NH2 adsorbate layer on the Si termination of hexagonal MoSi2(10-11), 1.07 nm² cell / rev-vdW-DF2 (remark: the surface itself rearranges) / work function Φ at 7.5 nm⁻² 2.40 eV / mean Bader partial charge summed over each adsorbate, at 7.5 adsorbates per square nanometer -0.77 e / work function Φ at 9.4 nm⁻² 2.43 eV / mean Bader partial charge summed over each adsorbate, at 9.4 adsorbates per square nanometer -0.78 e / work function Φ at 11.2 nm⁻² 2.44 eV / mean Bader partial charge summed over each adsorbate, at 11.2 adsorbates per square nanometer -0.78 e
α-Al2O3(0001), hydroxylated, 15.3 bridging OH groups/nm², reaction O-H* + (O)2MoCl3* → (O)3MoCl2* + HCl (later ligand exchange; following O-H* + MoCl5 → O-MoCl4* + HCl and then O-H* + O-MoCl4* → (O)2MoCl3* + HCl; the grafted Mo is bonded to two O and one OH of the surface), 1.37 nm² cell / transition-state theory on r2SCAN+rVV10 (remark: this method missed its lab check on barriers; a higher saddle may lie on the way; the products lie above the transition state) / log10 k (s⁻¹) for barrier crossing starting from an intermediate, 100 °C 4.1 / log10 k (s⁻¹) for barrier crossing starting from an intermediate, 200 °C 6.1 / log10 k (s⁻¹) for barrier crossing starting from an intermediate, 300 °C 7.4 / log10 k (s⁻¹) for barrier crossing starting from an intermediate, 400 °C 8.3
interstitial H in amorphous InGaZnO4 (cooled at 3 K/ps), 168-atom sample no. 3 / HSE06 + transition-state theory with r2SCAN prefactors (remark: a learned potential made the glass; the activation energy is too high, to judge by measurements) / Ea of defect diffusion in charge state +1, 100–400 °C 1.06 eV / log10 of the diffusion pre-exponential factor D0 in cm²/s, charge state +1, 100 to 400 °C -2.1
Nb7P4 [C2/m], r2SCAN structure, axes b < c < a / r2SCAN + SOC + Boltzmann transport with a constant relaxation time (remark: the same calculation in r2SCAN missed its lab check on Hall coefficients for a constant mean free path) / ordinary Hall effect (OHE) coefficient averaged over orientations at 295 K (weak field, negative for electrons) -4.56 ×10⁻¹⁰ m³/C
gas-phase EI fragmentation InH2F + e⁻ → [InH2]⁺ + F + 2e⁻ / ωB97M-V//ωB97X-D3(BJ) (remark: not checked against measurements) / 0 K thermochemical limit for the reaction 11.75 eV
the aqueous cleavage of the Si-H bond of SiH-H on an edge of a ten-atom cage cut from silicon and capped with H, as on a (100) face (a cluster model of silicon) by HF, 3 further explicit waters, etchant at 1 mol/L, associative path / r2SCAN-D4/SMD//B3LYP-D4 (remark: this method missed its lab check) / Δ‡G at 25 °C (greatest increase from the reactants or any preceding local minimum) 75.2 kJ mol⁻¹ / decadic logarithm of the Eyring–Polanyi rate per bond in s⁻¹ at 25 °C with etchant at 1 mol dm⁻³ -0.4
Co_5 cluster on Ru(0001) with a 1/4 ML (2×2) O overlayer in hcp hollow sites, lowest form found, unreacted with the surface / r2SCAN+rVV10 (remark: this method missed its lab check; a larger cell may hold a lower, longer shape; rests on an intact structure that is metastable against reacting with the surface; the slab's magnetism may be an artefact) / single-atom removal energy, referenced to an isolated adatom on the surface 0.54 eV
F on Te's site in free-standing monolayer 2H-MoTe2 / HSE06 (remark: not checked against measurements) / defect formation energy in the neutral charge state, with chemical potentials set by F2 gas and solid Te -0.90 eV
AlClF on the Al/Co-terminated (110) surface of CoAl / optB88-vdW//rev-vdW-DF2 (remark: the same calculation in rev-vdW-DF2 missed its lab check) / ΔEf [Al(s), HCl(g), HF(g), H2(g) reference] -4.21 eV
bare Mo(110), MoO2Cl2 adsorbed on a full inhibitor layer of trimethoxy(phenyl)silane (bound by SiPh(OMe)3 → SiC9H13O3* + ½ H2; 1.3 per nm²), 1.54 nm² cell / optB88-vdW//r2SCAN+rVV10 (remark: not checked against measurements) / molecular ΔE_ads (negative for binding) -4.34 eV
amorphous In-Ga-Zn oxide (In:Ga:Zn = 1:1:2), O atom (bonded to 2 In and 2 Zn at 2.06 to 2.17 Å), defect-free, quenched sample 2 / HSE06 on r2SCAN geometries (remark: such values missed their lab check; a learned potential made the glass; the sign means little, as η is near 1) / ¹⁷O C_Q -3.11 MHz
anatase TiO2 (100) (bulk I41/amd, free-standing slab, 8 cation layers), 2×1 cell, with 4 H2O taken up on each face per 72 Å² cell / r2SCAN on r2SCAN+rVV10 geometries (remark: not checked against measurements; these methods wrongly put other TiO2 phases below rutile) / energy with respect to bulk rutile (P42/mnm) and gas-phase H2O at 0 K -67.0 meV per cation / energy of the parent bulk crystal relative to bulk rutile (P42/mnm) -42.5 meV per cation
CoSi growth by thermal ALD from cobalt acetylacetonate, Co(acac)3, followed by Si3H8 on a CoSi(100) surface terminated by both Co and Si, doses: 10 Pa for 2 s then 100 Pa for 10 s, with 5 s purges, acac: acetylacetonate / a mean-field microkinetic model on RPBE//rev-vdW-DF2 (worse than guessing on published processes) (remark: this model missed its lab check; the model has no sink for the precursor's carbon, so any that stays limits growth; no growth of CoSi; that may be false, as this functional puts deposition too far uphill) / net Co growth per cycle at 400 °C 0.00 atoms/nm² / net Si growth per cycle at 400 °C 0.00 atoms/nm²
adsorbed AsH3 on a bare monoclinic ZrO2 (-111) surface, coverage 0.75 per nm², intact / r2SCAN+rVV10 / Q_Bader(adsorbate), net 0.07 e / adsorption-induced vacuum level shift -0.36 eV
the reaction AlH(CH3)* → Al(CH3)* + H* on Al-terminated γ-TiAl(110) / r2SCAN+rVV10//rev-vdW-DF2 (remark: this method puts whole depositions too far uphill; the slab's lower magnetic state isn't used) / reaction energy E_rxn, non-interacting separate adsorbates -0.59 eV
SiH2(NHtBu)2 adsorbed on α-cristobalite SiO2(101) with 4.9 Si-CH3 per nm², coverage 0.61 per nm², intact / HSE06-D3//r2SCAN+rVV10 (remark: not checked against measurements) / binding energy to the surface (negative if bound) -0.61 eV